First-principles data

r2SCAN+rVV10 with HSE06 band edges gives the MgSe(100) (Fm$\bar{3}$m)/CsAu(100) (Pm$\bar{3}$m) heterojunction a ΔE$_v$ (MgSe relative to CsAu) of -0.63 eV and a ΔE$_c$ (MgSe relative to CsAu) of 0.83 eV.
a dielectric-dependent hybrid+SOC gives the YLu$_{0.5}$Al$_{0.5}$O$_3$–KTaO$_3$ heterointerface, pseudomorphic on PbTiO$_3$(001) (remark: this method failed a lab check: barrier for electrons) a ΔE$_c$ (KTaO3 relative to YLu0.5Al0.5O3) of -3.385 eV.
r2SCAN+rVV10 with HSE06 band edges predicts that the single-layer GaS/Ti(0001) interface (remark: the sheet didn't stay whole; this method failed a lab check: a barrier's change between two contacts, against spectra) has a barrier height Φ$_{Bn}$ of 1.733 eV and a barrier height Φ$_{Bp}$ of 1.541 eV.
r2SCAN with HSE06 band edges gives AlN(0001) with a LaTe overlayer (remark: this method failed its lab check) a barrier height Φ$_{Bn}$ of 0.77 eV and a barrier height Φ$_{Bp}$ of 4.84 eV.
HSE06+SOC predicts that the ZnSe$_{0.875}$S$_{0.125}$–Ge heterointerface, pseudomorphic on Ge(110) (remark: this method failed a lab check: barrier for electrons) has a ΔE$_c$ (Ge relative to ZnSe0.875S0.125) of -0.024 eV.
r2SCAN+rVV10 gives the PtCoO$_2$(01$\bar{1}$2) (R$\bar{3}$m)/InN(11$\bar{2}$0) (P6$_3$mc) interface (remark: this method failed a lab check: work of separation) a separation work of 1.83 J m-2.
HSE06+SOC gives the Mg$_{0.0625}$Cd$_{0.9375}$S–InP$_{0.8125}$As$_{0.1875}$ heterointerface, pseudomorphic on InP(110) a ΔE$_v$ (Mg0.0625Cd0.9375S relative to InP0.8125As0.1875) of -1.106 eV, a computed E$_g$(Mg0.0625Cd0.9375S) of 2.189 eV and a computed E$_g$(InP0.8125As0.1875) of 1.180 eV.
r2SCAN+rVV10 predicts that the InS(010) (Pnnm)/AgInSe$_2$(110) (I$\bar{4}$2d) interface has a separation work of 0.64 J m-2, a shortest nearest-neighbour distance across the interface of 2.47 angstrom and an interface dipole Δ of 0.77 eV.